First-principles data

monoclinic gadolinium hafnate (#12) by DFT (r2SCAN) → mean atomic spin moment of gadolinium including its induced spin density 7 μ_B
monoclinic Ca2CrTiO6 (#14) by r2SCAN+U → mean atomic spin moment of chromium including its induced spin density 2 μ_B
CsFeBP2O8(OH) (P21/c) by r2SCAN+U → mean atomic spin moment of iron including its induced spin density 5 μ_B
BaCaCo2F8 (P-1) by r2SCAN+U → mean atomic spin moment of cobalt including its induced spin density 3 μ_B
triclinic BaCo2(P2O7)2 (#2) by r2SCAN+U → mean atomic spin moment of cobalt including its induced spin density 4 μ_B
inverse trirutile Cr2MoO6 by r2SCAN+U → mean atomic spin moment of chromium including its induced spin density 3 μ_B
rhombohedral LaCo (#166) by DFT (r2SCAN) → mean atomic spin moment of cobalt including its induced spin density 1.97 μ_B
monoclinic KMnInBr4 (#11) by r2SCAN+U+rVV10 → mean atomic spin moment of manganese including its induced spin density 5 μ_B